Within DFT-PBEsol, TiSiN<sub>2</sub>O in Cc, #9 (remark: doubtful) is found to have a CBM effective mass of 4.54 m₀.
Within DFT-PBEsol, YAlZrO<sub>5</sub> in Amm2, #38 (6 GPa) is found to have a CBM effective mass of 0.64 m₀.
antifluorite Mg2Ge in Fm-3m was studied in DFT-r2SCAN, where its CBM effective mass equals 0.24 m₀. Measurements on it find an electron mass of 0.18 m_e (density-of-states).
B-Nb2O5 in C2/c (+1.6% uniaxial strain along [010]) was studied in DFT-PBE (remark: doubtful: differences from other cells or methods may come from unequal k-meshes, smearings or other settings), where its CBM effective mass equals 1.20 m₀. Measurements on unstrained Nb2O5 (phase not stated) find an electron mass of 3 m_e (density-of-states).
Zn<sub>2</sub>SeTe in P3m1, #156 was studied in SCAN, where its CBM effective mass equals 0.12 m₀.
TiSiC<sub>2</sub> in P6<sub>3</sub>mc, #186 (-1.5% (0001) biaxial strain) was studied in DFT-PBE, where its CBM effective mass equals 0.35 m₀.
Within LDA (VWN), rutile ZnF<sub>2</sub> (+1.6% strain applied along the [100] axis) is found to have a CBM effective mass of 0.42 m₀.
Within DFT-PBE, Ge<sub>2</sub>N<sub>2</sub>O in Cmc2<sub>1</sub>, #36 is found to have a CBM effective mass of 0.31 m₀.